Simulation summary

Crystal	Space group	Case	Theory	Remark	Result
AlIn4P3As2	I-4m2	-	r²SCAN	-	second-order elastic constant C13 52.16 GPa; second-order elastic constant C33 97.50 GPa; second-order elastic constant C44 46.56 GPa; Poisson's ratio ν_H in the Hill approximation 0.278; empirically estimated Vickers hardness 5.333 GPa; longitudinal wave velocity of the polycrystalline aggregate 4.929 km/s
SrAg2S2	I4/mmm	-	optB88-vdW	-	second-order elastic constant C13 38.20 GPa; second-order elastic constant C33 109.4 GPa; second-order elastic constant C44 6.62 GPa; Poisson's ratio ν_H in the Hill approximation 0.370; longitudinal wave velocity of the polycrystalline aggregate 3.944 km/s; isotropic aggregate V_S 1.791 km/s
Ir2CoCr13	P4/mmm	-	GGA-PBEsol	doubtful	second-order elastic constant C13 158.8 GPa; second-order elastic constant C33 402.8 GPa; second-order elastic constant C44 138.8 GPa; largest local spin magnetic moment μ_spin 1.414 Bohr magnetons; Poisson's ratio ν_H in the Hill approximation 0.275; longitudinal wave velocity of the polycrystalline aggregate 6.408 km/s
FeCrSrP2	I-4m2	-	GGA-PBEsol	-	second-order elastic constant C13 69.96 GPa; second-order elastic constant C33 85.85 GPa; second-order elastic constant C44 53.55 GPa; largest local spin magnetic moment μ_spin 1.503 Bohr magnetons; Poisson's ratio ν_H in the Hill approximation 0.274; longitudinal wave velocity of the polycrystalline aggregate 5.365 km/s
AlO	P41212	constrained to the GaO lattice	r²SCAN	-	second-order elastic constant C13 53.80 GPa; second-order elastic constant C33 187.8 GPa; second-order elastic constant C44 52.58 GPa; Poisson's ratio ν_H in the Hill approximation 0.269; longitudinal wave velocity of the polycrystalline aggregate 8.060 km/s; isotropic aggregate V_S 4.532 km/s
In4CsI5	R-3m	-	GGA-PBEsol	-	second-order elastic constant C13 14.79 GPa; second-order elastic constant C33 20.07 GPa; second-order elastic constant C44 13.53 GPa; Poisson's ratio ν_H in the Hill approximation 0.326; longitudinal wave velocity of the polycrystalline aggregate 2.269 km/s; isotropic aggregate V_S 1.152 km/s
Fe7Pt3PdNi3	P4mm	on the lattice of Fe7Co3PdNi3	GGA-PBEsol	-	second-order elastic constant C13 292.8 GPa; second-order elastic constant C33 443.6 GPa; second-order elastic constant C44 200.8 GPa; largest local spin magnetic moment μ_spin 2.705 Bohr magnetons; Poisson's ratio ν_H in the Hill approximation 0.319; longitudinal wave velocity of the polycrystalline aggregate 6.289 km/s
AlV2	I4/mmm	-	HSEsol	-	second-order elastic constant C13 105.8 GPa; second-order elastic constant C33 263.4 GPa; second-order elastic constant C44 131.2 GPa; Poisson's ratio ν_H in the Hill approximation 0.239; longitudinal wave velocity of the polycrystalline aggregate 7.817 km/s; isotropic aggregate V_S 4.577 km/s
IrC6N6H3	P-31m	-	GGA-PBEsol	-	second-order elastic constant C13 78.02 GPa; second-order elastic constant C33 132.1 GPa; second-order elastic constant C44 78.31 GPa; Poisson's ratio ν_H in the Hill approximation 0.301; longitudinal wave velocity of the polycrystalline aggregate 5.696 km/s; isotropic aggregate V_S 3.038 km/s
Hf2ScRbO6	P4/mmm	-	GGA-PBEsol	-	second-order elastic constant C13 46.40 GPa; second-order elastic constant C33 381.4 GPa; second-order elastic constant C44 45.81 GPa; Poisson's ratio ν_H in the Hill approximation 0.271; longitudinal wave velocity of the polycrystalline aggregate 6.260 km/s; isotropic aggregate V_S 3.507 km/s
CoAuSn2	P-3m1	-	vdW-DF	-	second-order elastic constant C13 56.13 GPa; second-order elastic constant C33 152.0 GPa; second-order elastic constant C44 38.79 GPa; Poisson's ratio ν_H in the Hill approximation 0.329; longitudinal wave velocity of the polycrystalline aggregate 3.613 km/s; isotropic aggregate V_S 1.825 km/s
MnCu14Ge	P4/mmm	-	r²SCAN	-	second-order elastic constant C13 137.1 GPa; second-order elastic constant C33 180.6 GPa; second-order elastic constant C44 81.30 GPa; largest local spin magnetic moment μ_spin 4.059 Bohr magnetons; Poisson's ratio ν_H in the Hill approximation 0.360; longitudinal wave velocity of the polycrystalline aggregate 4.908 km/s
NaKRbP	P63mc	-	GGA-PBEsol	-	second-order elastic constant C13 10.29 GPa; second-order elastic constant C33 21.88 GPa; second-order elastic constant C44 10.17 GPa; optical transition energy (median) 2.661 eV; Poisson's ratio ν_H in the Hill approximation 0.252; longitudinal wave velocity of the polycrystalline aggregate 3.596 km/s
Co8W	I4/mmm	-	r²SCAN	-	second-order elastic constant C13 135.4 GPa; second-order elastic constant C33 200.6 GPa; second-order elastic constant C44 143.8 GPa; largest local spin magnetic moment μ_spin 1.762 Bohr magnetons; Poisson's ratio ν_H in the Hill approximation 0.273; longitudinal wave velocity of the polycrystalline aggregate 5.221 km/s
AuPd2Ta	I4/mmm	-	r²SCAN	-	second-order elastic constant C13 175.8 GPa; second-order elastic constant C33 307.6 GPa; second-order elastic constant C44 103.3 GPa; Poisson's ratio ν_H in the Hill approximation 0.344; longitudinal wave velocity of the polycrystalline aggregate 4.573 km/s; isotropic aggregate V_S 2.231 km/s
ZnRb2Cl2Br2	I4/mmm	-	DFT-LDA	-	second-order elastic constant C13 15.28 GPa; second-order elastic constant C33 50.25 GPa; second-order elastic constant C44 1.86 GPa; Poisson's ratio ν_H in the Hill approximation 0.368; longitudinal wave velocity of the polycrystalline aggregate 3.098 km/s; isotropic aggregate V_S 1.415 km/s
tetragonal RhTi	-	-	GGA-PBEsol	-	second-order elastic constant C13 178.6 GPa; second-order elastic constant C33 281.8 GPa; second-order elastic constant C44 54.12 GPa; Poisson's ratio ν_H in the Hill approximation 0.378; longitudinal wave velocity of the polycrystalline aggregate 5.726 km/s; isotropic aggregate V_S 2.537 km/s
CdGeSe	P3m1	-	DFT-LDA	-	second-order elastic constant C13 51.50 GPa; second-order elastic constant C33 91.90 GPa; second-order elastic constant C44 41.10 GPa; Poisson's ratio ν_H in the Hill approximation 0.311; longitudinal wave velocity of the polycrystalline aggregate 3.762 km/s; isotropic aggregate V_S 1.972 km/s
MnCo2Mg3	P4/mmm	-	r²SCAN	-	second-order elastic constant C13 46.60 GPa; second-order elastic constant C33 89.03 GPa; second-order elastic constant C44 58.21 GPa; largest local spin magnetic moment μ_spin 4.281 Bohr magnetons; Poisson's ratio ν_H in the Hill approximation 0.253
NiPt2Zr	I4/mmm	-	HISS	-	second-order elastic constant C13 184.4 GPa; second-order elastic constant C33 343.1 GPa; second-order elastic constant C44 117.5 GPa; Poisson's ratio ν_H in the Hill approximation 0.311; longitudinal wave velocity of the polycrystalline aggregate 4.954 km/s; isotropic aggregate V_S 2.594 km/s
MnFe2PdCo2	P4mm	-	GGA-PBEsol	doubtful: it relaxed to a cell whose proportions differ from the given one's by over 8%	second-order elastic constant C13 175.5 GPa; second-order elastic constant C33 254.0 GPa; second-order elastic constant C44 122.0 GPa; largest local spin magnetic moment μ_spin 3.382 Bohr magnetons; Poisson's ratio ν_H in the Hill approximation 0.310; longitudinal wave velocity of the polycrystalline aggregate 5.834 km/s
Pb3CdS4	R-3m	-	GGA-PBEsol	-	second-order elastic constant C13 51.19 GPa; second-order elastic constant C33 92.91 GPa; second-order elastic constant C44 35.09 GPa; Poisson's ratio ν_H in the Hill approximation 0.322; longitudinal wave velocity of the polycrystalline aggregate 3.681 km/s; isotropic aggregate V_S 1.887 km/s
Al7P4Sb3	R3	-	GGA-PBEsol	-	second-order elastic constant C13 38.15 GPa; second-order elastic constant C33 135.3 GPa; second-order elastic constant C44 32.95 GPa; Poisson's ratio ν_H in the Hill approximation 0.275; empirically estimated Vickers hardness 5.603 GPa; longitudinal wave velocity of the polycrystalline aggregate 5.950 km/s
ZnLiCsTe2	I-4m2	-	GGA-PBEsol	-	second-order elastic constant C13 13.70 GPa; second-order elastic constant C33 31.95 GPa; second-order elastic constant C44 14.84 GPa; Poisson's ratio ν_H in the Hill approximation 0.233; longitudinal wave velocity of the polycrystalline aggregate 2.882 km/s; isotropic aggregate V_S 1.701 km/s